[DD-PBE0 on HSE06 geometries] HfZrO4 (Pc), Sc on Hf's site next to Sc on Hf's site, polar orthorhombic phase, Hf and Zr in alternate (001) planes, charge -1, spin 1/2, about C1 symmetry, nucleus: Hf with 7 O at 2.03 to 2.28 Å, 4.67 Å from the atom with the most spin (remark: this charge is never the stable one): Voronoi spin population of the atom = 0.001 electrons
[DD-PBE0 on HSE06 geometries] 4H-SiC, Ga_Si-B_C complex, 4H polytype, charge -1, spin 1/2, on the hexagonal site of Si and the quasi-cubic site of C, about Cs symmetry, nucleus: Si with 3 C at 1.89 to 1.90 Å and 1 B at 1.91 Å, 1.91 Å from the atom with the most spin: Voronoi spin population of the atom = 0.012 electrons
[PBEsol on HSE06 geometries] cassiterite (SnO2), N_O-N_O complex, charge +1, spin 1/2, about C1 symmetry, nucleus: Sn with 4 O at 1.96 to 2.08 Å and 2 N at 2.09 to 2.14 Å, 2.09 Å from the atom with the most spin (remark: this charge is never the stable one): Voronoi spin population of the atom = 0.008 electrons
[PBEsol on HSE06 geometries] GaN, Sc_Ga-Mn_Ga complex, charge +2, spin 1, about Cs symmetry, nucleus: Mn with 4 N at 1.78 to 1.81 Å, part of the defect and with the most spin: Voronoi spin population of the atom = 1.742 electrons
[r2SCAN on HSE06 geometries] monoclinic HfO2 (P21/c), S on O's site next to interstitial Cu, charge 0, spin 1/2, on the O site with 3 Hf at a mean 2.08 Å, about C1 symmetry, nucleus: Hf with 7 O at 2.08 to 2.25 Å and 1 Cu at 2.84 Å, 2.84 Å from the atom with the most spin (remark: this charge is never the stable one): Voronoi spin population of the atom = 0.076 electrons
[HSE06] α-quartz SiO2, Re_Si defect, charge +2, spin 1/2, about C2 symmetry, nucleus: Si with 4 O at 1.58 to 1.72 Å, 3.27 Å from the atom with the most spin, mean of 2 alike: Voronoi spin population of the atom = 0.004 electrons, local s-channel spin population (PAW-sphere projection) = 0.001 electrons, spin-up minus spin-down p occupation in the atom's PAW sphere = 0.003 electrons, d-projected spin magnetization within the atom's PAW sphere = 0.001 electrons
[HSE06] zinc-blende SiGe, V_Si-Sn_Ge complex, an ordered alloy, charge -1, spin 1/2, about Cs symmetry, nucleus: Si with 3 Ge at 2.39 to 2.45 Å and 1 Sn at 2.73 Å, 4.25 Å from the atom with the most spin (remark: sensitive to the k-mesh): Voronoi spin population of the atom = -0.032 electrons, local s-channel spin population (PAW-sphere projection) = -0.005 electrons, spin-up minus spin-down p occupation in the atom's PAW sphere = -0.010 electrons
[DD-PBE0 on HSE06 geometries] diamond-cubic Ge (Fd-3m), Co on Ge's site, at the measured lattice, charge -1, spin 1, about C3v symmetry, nucleus: Ge with 4 Ge at 2.44 to 2.46 Å, 3.99 Å from the atom with the most spin, mean of 3 alike (remark: a mean over unlike nuclei or directions; sensitive to the k-mesh): Voronoi spin population of the atom = -0.004 electrons
[r2SCAN on HSE06 geometries] cubic diamond (C), S_C-O_C complex, charge +1, spin 1/2, about Cs symmetry, nucleus: C with 4 C at 1.50 to 1.56 Å, 1.5 Å from the atom with the most spin: Voronoi spin population of the atom = -0.011 electrons
[DD-PBE0 on HSE06 geometries] Si, Ni_i-Zn_Si complex, charge -1, spin 1/2, about Cs symmetry, nucleus: Si with 4 Si at 2.33 to 2.36 Å, 4.52 Å from the atom with the most spin, mean of 2 alike: Voronoi spin population of the atom = 0.024 electrons
[DD-PBE0 on HSE06 geometries] m-ZrO2, Y_Zr-Ta_Zr complex, charge -1, spin 1/2, about C1 symmetry, nucleus: Zr with 7 O at 2.05 to 2.28 Å, 3.43 Å from the atom with the most spin: Voronoi spin population of the atom = 0.013 electrons
[HSE06] HfSiO4 (I41/amd), F on O's site next to Ti on Hf's site, charge 0, spin 1/2, about Cs symmetry, nucleus: F with 1 Si at 1.65 Å and 1 Hf at 2.23 Å, part of the defect, 2.77 Å from the atom with the most spin: Voronoi spin population of the atom = 0.017 electrons, local s-channel spin population (PAW-sphere projection) = 0.001 electrons, spin-up minus spin-down p occupation in the atom's PAW sphere = 0.005 electrons